Calculated properties

1. amorphous InGaZnO4 of low density (5.24 g/cm³), In atom (neighbours O at 2.06, 2.12, 2.13, 2.24, 2.27 and 2.60 Å; nearest metal Ga at 3.11 Å; 4.0 Å from the defect) at an O vacancy holding one H (charge 0; as H on metal; the missing O was bonded to 2 Ga and 1 Zn; nearest metals Ga at 1.8 Å, Ga at 2.0 Å, Zn at 2.3 Å, In at 3.4 Å and In at 3.9 Å): LAK on r²SCAN geometries (remark: a learned potential made the glass; it may ionize in a larger cell; this form is never the stable one in HSE06) local s spin magnetization inside the PAW sphere 0.002 electrons, p spin population ρp inside the atom's PAW sphere 0.000 electrons, d-orbital spin population in the atom's PAW sphere 0.000 electrons